Computed values

When tetragonal W2TaN3 (space group #139) is calculated with PET-OMat-S (machine-learned potential), the lowest optical phonon at the zone centre (negative if imaginary) is -69.65 cm⁻¹.
When trigonal MoW2 (space group #164) is calculated with r²SCAN, the lowest optical phonon at the zone centre (negative if imaginary) is 164.1 cm⁻¹.
We ran GGA-PBEsol on hexagonal TiBaO3 (remark: doubtful) and found that its lowest optical phonon at the zone centre (negative if imaginary) is -84.66 cm⁻¹.
When rhombohedral Al2Ga3As4P (space group #160) is calculated with GGA-PBE, the lowest optical phonon at the zone centre (negative if imaginary) is 47.87 cm⁻¹.
When Sn2LaTaO6 (space group C2/m) is calculated with MACE-MPA-0+D3(BJ) (machine-learned potential), the lowest optical phonon at the zone centre (negative if imaginary) is -76.67 cm⁻¹.
We ran PET-MAD-S 1.6 (machine-learned potential) on hexagonal BiSnF (space group #187) and found that its lowest optical phonon at the zone centre (negative if imaginary) is -113.4 cm⁻¹.
When Al4Te2SeS (space group P3m1) (-1.6% biaxial strain in the (0001) plane) is calculated with PBE+D3(BJ), the lowest optical phonon at the zone centre (negative if imaginary) is 22.63 cm⁻¹.
When perovskite CdCsF3 (ε_[110] = -2%, uniaxial) is calculated with PET-MAD-S 1.6+D3(BJ) (machine-learned potential), the lowest optical phonon at the zone centre (negative if imaginary) is 79.99 cm⁻¹.